formula; space group; theory; mean distance from the Fe site to its first shell of neighbours [Å]
Fe6TeSSe; Cm; DFT (PBEsol); 2.416